{"compound": "ordered Hf0.25Zr0.5Ti0.25O2", "space_group": "P2", "system": "P = 1.5 GPa", "method": "DFT (PBE)", "remark": "doubtful", "m_h* (harmonic average over directions) [m_0]": 2.876}